[a learned potential, Reuss's bound at 300 K, on a structure that the potential relaxed and DFT didn't] ZrNb2O6 in P2_1/c: Reuss bulk modulus at 300 K by a learned potential = 232.5 GPa
[HSE06] BaSrTc2O6 in I4/mmm: formation energy = -2.26 eV per atom
[r2SCAN] FeAlGe2 in P-3m1: volume = 17.6 Å³ per atom
[HSE06] Sr2ScO3Cl in P4/nmm: calculated least direct gap = 5.86 eV
[r2SCAN] MgScSbO5 in P2_1/c: formation energy = -2.67 eV per atom
[r2SCAN+U+rVV10, by a search for non-collinear orders] FeO(OH) in R3m: net moment with spins free to turn = 0.00 μB per formula unit
[r2SCAN+rVV10] FeSO4·5H2O (01-1) in P-1: surface energy = 0.32 J/m²
[r2SCAN] FeCoAg2 in P4/nmm: formation energy = -0.07 eV per atom
[r2SCAN] K2NiF4-type Ca2SiO4 (001): surface energy = 0.90 J/m²
[r2SCAN] TlNiO3 (021) in Pnma: surface energy = 1.19 J/m²
[r2SCAN+rVV10] BiBO3 in P6_322: net magnetic moment = 0.00 μB per atom
[r2SCAN] TmMnB4 in Pbam: spin polarisation of a current along its best direction = 24 %, largest altermagnetic splitting = 0.32 eV, mean altermagnetic splitting = 0.048 eV, lead of the best altermagnetic order over the best other = 3.1 meV per magnetic atom
[r2SCAN] FeGa2Sn in P-1: net magnetic moment = 0.00 μB per atom
[r2SCAN] Ti2CrSn4 in C2/c: formation energy = -0.18 eV per atom
[r2SCAN+DMFT at 600 K with a fixed double counting, paramagnetic] CoPdSb2 in P-3m1, double counting: fixed, bands: r2scan, kelvin: 600: paramagnet's gap by DMFT = 0.0 eV, mass enhancement by DMFT = 1.25, electronic heat capacity coefficient γ by DMFT, per formula unit = 7.4 mJ/(mol K²), paramagnet's largest lasting local moment along one axis by DMFT = 0.20 μB, largest instantaneous local moment along one axis by DMFT = 1.34 μB
[r2SCAN] TmFePd6 in P4/mmm, (114) surface: work function = 4.48 eV
[r2SCAN+rVV10] Ti2CN4 in P-1: density = 3.13 g/cm³, energy above competing phases = 91 meV/atom, cohesive energy = 6.35 eV/atom, states at Fermi level = 0.14 per eV per atom
[r2SCAN] YIrS3 in Pnma: volume = 18.3 Å³ per atom
[r2SCAN] BaCa2O3 in P3: calculated band gap = 2.39 eV
[r2SCAN+U] CuNb2O6 in Pbcn: largest atomic moment = 0.74 μB, magnetisation = 0.00 T, lead of parallel spins over the best other order = -3 meV per magnetic atom
[r2SCAN+rVV10] InGa3S6 in Pnma: volume = 21.9 Å³ per atom
[r2SCAN] Nb4O5 (010) in Cmmm: work function = 3.00 eV
[r2SCAN] Mn2CoNi2Si in C2/m: net magnetic moment = 0.00 μB per atom
[r2SCAN+U+rVV10] Fe7O8(OH)4 in Cm: largest atomic moment = 3.97 μB, magnetisation = 0.19 T, lead of parallel spins over the best other order = -135.5 meV per magnetic atom